{"compound": "hcp metallic silver", "method": "optB88-vdW", "density of states N(E) averaged over approximately EF ± 0.4 eV [states/eV per atom]": 0.277}
{"compound": "sodium acid fluoride", "space_group": "Pnnm, #58", "method": "SevenNet-0 (machine-learned potential)", "heat of formation [eV/atom]": -2.25, "measured": "NaHF2 (R-3m): formation enthalpy -915.1 kJ/mol, or -2.371 eV/atom (298 K)"}
{"compound": "W₃Ta₂S₉Se", "space_group": "R3m, #160", "system": "neutral W monovacancy (V_W) (site 1 of 3), 45-atom cell", "method": "r²SCAN+rVV10+SOC", "density of states N(E) averaged over approximately EF ± 0.4 eV [states/eV per atom]": 0.355}
{"compound": "Ca3Pt4Zn7", "space_group": "P-1", "system": "Al substituting for Zn (next to 3 Pt and 5 Zn), 1 in 14", "method": "r2SCAN", "a-axis length [Å]": 4.290, "lattice constant b [Å]": 8.025, "unit-cell parameter c [Å]": 8.310, "average of the 8 shortest interatomic distances from the doping site [Å]": 2.747, "change in average atomic volume [%]": 0.118}
{"compound": "MgNi5As2", "space_group": "C2/m", "method": "r2SCAN", "ρ [g/cm3]": 7.373, "average distance from each atom to its closest neighbor [Å]": 2.330, "average distance between As and its 7 nearest neighbours [Å]": 2.343}
{"compound": "RhV(100)", "space_group": "Cmmm, #65", "system": "8.6 Å film", "method": "BEEF-vdW", "work function Φ [eV]": 4.68}
{"compound": "WPt5", "space_group": "Cmmm", "system": "(010) surface, 17.6 Å film", "method": "HSE06", "computed band gap Eg [eV]": 0.00}
{"compound": "ZnSr", "space_group": "Pnma, #62", "system": "neutral C in an interstitial position (Cᵢ), 32-atom cell, Sr-rich", "method": "HSE06", "remark": "doubtful: it includes the strain energy of another functional's geometry", "formation energy E_f [eV]": 1.84}